Simulation summary

The (010) surface of Ag2CdSiS3Se (Cm) (15.7 Å film) was studied in r²SCAN+rVV10, where its ionization energy equals 6.15 eV.

Within HISS, Te substituting for Se in a sheet of HfSe2 (1 in 32) is found to have an ionization energy of 6.44 eV.

Within LDA, a (11-20) slab of BeZnS2 (parent-cubic {110} orientation, with a thickness of about 7 Å) is found to have an ionization energy of 6.54 eV.

Within r2SCAN, In2AlNAs2 (11-20) (P3m1, trigonal) (slab thickness = 5.9 Å) is found to have an ionization energy of 5.12 eV.

half-Heusler TaIrGe (110) (slab thickness = 12.6 Å) was studied in HSE06, where its ionization energy equals 4.62 eV.

Within r2SCAN, the (001) surface of Na6MgSn2 (C2/m) (9.2 Å film) is found to have an ionization energy of 2.81 eV.

Within HISS+SOC, Sc2AsSb (110) (P4/mmm, tetragonal) (slab thickness = 8.4 Å) is found to have an ionization energy of 4.39 eV.

InSbO3 (11-20) (R3m, rhombohedral) (slab thickness = 11.9 Å) was studied in r2SCAN (remark: doubtful: the cells may differ in a second way, such as a distortion that only some of them made, so their differences needn't come from the stated change), where its ionization energy equals 6.94 eV.